{"compound": "cubic perovskite BTO", "system": "-1.5% equibiaxial strain in (001)", "method": "GW (G0W0@LDA)", "computed bandgap [eV]": 3.13, "observed": "unstrained BaTiO3 (Pm-3m): band gap = 3.41 eV (thermal gap from high-temperature equilibrium conductivity (above 600 C), conductivity minimum vs PO2)"}
{"compound": "intermetallic InAl2", "space_group": "#139", "method": "r2SCAN+rVV10", "remark": "doubtful", "mean Fermi velocity ⟨vF⟩ [10⁵ m/s]": 12.21}
{"compound": "HfMoP2", "space_group": "Imm2", "method": "optB88-vdW", "DOS at the Fermi level [states/eV per atom]": 0.146}
{"compound": "Sb2Se2Te", "space_group": "R-3m", "system": "+2% biaxial strain in the (0001) plane", "method": "r2SCAN+rVV10", "lowest ω_opt(Γ) (< 0 if imaginary) [cm-1]": 32.23}
{"compound": "gold iron selenide (AuFeSe2)", "space_group": "#38", "method": "SevenNet-0 (machine-learned potential)", "atomic volume [Å3/atom]": 22.5}
{"compound": "Cd2SnS2Te", "space_group": "#44", "system": "in the Pb2SnS2Te lattice", "method": "PBEsol", "average nearest-neighbor distance [angstrom]": 2.750, "⟨dNN⟩ (Cd site, 6-fold coordination) [angstrom]": 3.041}
{"compound": "intermetallic Mg2Al5", "space_group": "#139", "system": "uniaxial [110] strain of -2.4%", "method": "MEAM (force field)", "atomic volume [Å3/atom]": 18.2}
{"compound": "lithium metathioborate", "space_group": "#122", "method": "MACE-MPA-0 (machine-learned potential)", "E_form [eV atom⁻¹]": -0.82}
{"compound": "cubic perovskite potassium cadmium fluoride", "method": "PBE", "electron band mass [m_0]": 0.45}
{"compound": "silver cadmium indium antimonide (AgCdInSb2)", "space_group": "#36", "system": "+2% (001) biaxial strain, out-of-plane dimension fixed", "method": "PBE+SOC", "electronic DOS in a window of about ±0.2 eV centered on the Fermi energy [states/eV per atom]": 0.366}
{"compound": "magnesium cadmium zinc oxide (Mg2CdZnO4)", "space_group": "#6", "system": "+0.8% equibiaxial strain in (001)", "method": "AM05", "electron band mass [m_0]": 0.24}
{"compound": "Ga2TeSe", "system": "freestanding sheet, +4.5% uniaxial strain along the shortest lattice vector", "method": "PBE", "strain-induced change in total energy [meV per atom]": 10.88, "2D uniaxial stress σ (positive in tension) [N/m]": 2.239}